Simulation summary

MnSnVO6 (space group P2/c, no. 13) by r²SCAN+U+rVV10 => crystallographic density D_x 5.64 g/cm3, decomposition energy (negative if stable) 26 meV atom⁻¹
ReMn2GeC (space group Cmcm, no. 63) by r²SCAN => crystallographic density D_x 9.82 g/cm3, cohesion energy 5.07 eV atom⁻¹, DOS(E_F) 0.505 per eV per atom
MgNb2N4 (space group P3, no. 143) by r²SCAN => crystallographic density D_x 4.53 g/cm3, decomposition energy (negative if stable) 67 meV atom⁻¹, cohesion energy 5.94 eV atom⁻¹, DOS(E_F) 0.12 per eV per atom
gallium fluoride (space group R-3c, no. 167) by r²SCAN => crystallographic density D_x 4.57 g/cm3, decomposition energy (negative if stable) -1028 meV atom⁻¹, cohesion energy 4.27 eV atom⁻¹; vs measured: density 4.47 g/cm³ (trigonal, heated in F2 at 630 C), cohesive energy 4.35 eV per atom (heats of formation)
Al2GeSb2 (space group Pmm2, no. 25) by r²SCAN+rVV10 => crystallographic density D_x 4.41 g/cm3, decomposition energy (negative if stable) 29 meV atom⁻¹, cohesion energy 3.59 eV atom⁻¹, DOS(E_F) 0.04 per eV per atom
Cu5TeS4 (space group I-4, no. 82) by r²SCAN+rVV10 => crystallographic density D_x 5.20 g/cm3, cohesion energy 3.77 eV atom⁻¹, DOS(E_F) 0.756 per eV per atom
TiNbNi2 (space group Pm) by r²SCAN => crystallographic density D_x 7.89 g/cm3, decomposition energy (negative if stable) 27 meV atom⁻¹, cohesion energy 5.41 eV atom⁻¹, DOS(E_F) 0.85 per eV per atom
Bi2CoSnO6 (space group R3, no. 146) by r²SCAN+U+rVV10 => crystallographic density D_x 8.69 g/cm3, decomposition energy (negative if stable) 40 meV atom⁻¹